First-principles data

With r2SCAN+rVV10, we obtain for Cs<sub>2</sub>Ba<sub>2</sub>SrO<sub>4</sub> (R3m) a shear modulus of 16 GPa and a Young's modulus of 42 GPa.
Experiment gives TiO2 (P42/mnm) a shear modulus of 115 GPa (rutile) and a Young's modulus of 283 GPa (rutile, ceramic). Calculations on rutile TiO2 (P42/mnm) with r2SCAN+U yield a shear modulus of 121 GPa and a Young's modulus of 310 GPa.
Calculations on Ti10Ge5N18 (Cm) with DFT (r2SCAN) yield a shear modulus of 85 GPa and a Young's modulus of 204 GPa.
With DFT (r2SCAN), we obtain for L12 VAl<sub>3</sub> a shear modulus of 71 GPa and a Young's modulus of 173 GPa.
With r2SCAN+rVV10, we obtain for PbBrF (P4/nmm) a shear modulus of 20 GPa and a Young's modulus of 53 GPa.
With r2SCAN+rVV10, we obtain for Li<sub>10</sub>Ca<sub>2</sub>Te<sub>3</sub>Se<sub>4</sub> (P-3m1) a shear modulus of 26 GPa and a Young's modulus of 63 GPa.
Calculations on PdGeTeO6 (P312) with DFT (r2SCAN) yield a shear modulus of 73 GPa and a Young's modulus of 190 GPa.
In experiments on CaP2O6 (amorphous), the Young's modulus is 55.3 GPa (293 K). Calculations on γ-CaP2O6 (Cc) with DFT (r2SCAN) yield a shear modulus of 34 GPa and a Young's modulus of 87 GPa.